Q: What does LAK on r2SCAN geometries give for an In atom (bonded to 6 O; 2.53 Å from the defect) at interstitial H (charge -1; as a hydroxyl; nearest metals Zn at 2.4 Å, In at 2.5 Å, Zn at 2.5 Å, Zn at 2.9 Å and Ga at 3.1 Å) in low-density amorphous InGaZnO4 (4.75 g/cm³) (remark: such values missed their lab check, which had only other elements; a learned potential made the glass; metals trap two of the electrons, and in HSE06 such forms are almost never as stable as charge +1)?
A: The quadrupole coupling C_Q of ¹¹⁵In is -113 MHz.